Q: What does DFT-HSE06 give for Mg on Si's site next to vanadium (V, which isn't a vacancy) on Si's site in 4H-SiC (P63mc) (4H polytype, charge 0, spin 1/2, on the hexagonal site of Si and the quasi-cubic site of Si, about C1 symmetry, nucleus: V with 4 C at 1.82 to 1.94 Å, part of the defect, 4.98 Å from the atom with the most spin) (remark: transition-metal guests' couplings missed their lab check)?
A: The ⁵¹V isotropic HFCC is 1.99 MHz and the ⁵¹V anisotropic hyperfine coupling constant b (A_∥ = A_iso + 2b) is -0.67 MHz.